First-principles data

[DFT (LDA)] monoclinic Al2ScPd2 (C2/m), lattice fixed to that of Mg2ScPd2: theoretical bandgap energy = 0.00 eV
[AK13] monoclinic ScCuO2 (C2/m): median of the optical transition energies = 6.303 eV